Calculated properties

Calculations on rutile-structured TiO<sub>2</sub> ((110) film strained 50% of the way to the lattice of RhO2, space group Ima2, the ideal rutile cell's axes a ≤ b) with r2SCAN+rVV10 (remark: not checked against measurements) yield a lattice constant a of 4.541 Å, a lattice constant b of 4.541 Å, a lattice constant c of 3.018 Å, a volume per formula unit of 31.12 Å³ and a largest deviation of a cell angle from 90° of 0.3 degrees.
With DFT-r2SCAN, we obtain for wurtzite Al<sub>0.83</sub>Sc<sub>0.17</sub>N doped with 2.08% Gd on the cation sites (unstressed, disorder represented by a single Al<sub>39</sub>Sc<sub>8</sub>GdN<sub>48</sub> quasirandom cell) (remark: not checked against measurements) a lattice constant a of 3.196 Å and a lattice constant c of 5.037 Å.
Calculations on polar orthorhombic (Pca21) ZrO2 with Ca on 3.12% of the cation sites and compensating vacancies on 1.56% of the O sites ((001) film at +1% biaxial strain, one quasi-random Zr31CaO63 cell) with r2SCAN+rVV10 (remark: not checked against measurements) yield a lattice constant a of 5.326 Å, a lattice constant b of 5.115 Å and a lattice constant c of 5.071 Å.
With DFT (LDA), we obtain for TiO<sub>2</sub> in the anatase structure ((101)-oriented film under +1% biaxial strain, space group C2/m, axes of the ideal anatase cell) (remark: not checked against measurements) a lattice constant a of 3.719 Å, a lattice constant b of 3.780 Å, a lattice constant c of 9.527 Å, a volume per formula unit of 33.48 Å³ and a largest deviation of a cell angle from 90° of 0.8 degrees.
With r2SCAN+rVV10, we obtain for polar orthorhombic (Pca21) Hf0.5Zr0.5O2 with Sc on 6.25% of the cation sites and compensating vacancies on 1.56% of the O sites ((111) film at +3% biaxial strain, one quasi-random Hf15Zr15Sc2O63 cell) (remark: not checked against measurements) a lattice constant a of 5.307 Å, a lattice constant b of 5.101 Å and a lattice constant c of 5.124 Å.
Calculations on zinc blende GaN with Si on 12.5% of the cation sites and compensating vacancies on 4.17% of the cation sites (stress-free, one quasi-random Ga40Si6N48 cell) with DFT-r2SCAN (remark: not checked against measurements) yield a lattice constant a of 4.453 Å.
Calculations on hexagonal wurtzite AlN containing lanthanum on 25% of cation sites, arranged as whole columns along [0001] (fully relaxed Al<sub>36</sub>La<sub>12</sub>N<sub>48</sub> supercell) with DFT-r2SCAN (remark: not checked against measurements) yield a lattice constant a of 3.315 Å and a lattice constant c of 5.283 Å.
Calculations on Zn and Ti co-doped wurtzite GaN (16.7% and 16.7% of cation sites, respectively) ((0001) growth plane, 0% biaxial strain, disorder represented by a single quasi-random Ga<sub>32</sub>Zn<sub>8</sub>Ti<sub>8</sub>N<sub>48</sub> supercell) with DFT (LDA) (remark: not checked against measurements) yield a lattice constant a of 3.181 Å and a lattice constant c of 5.140 Å.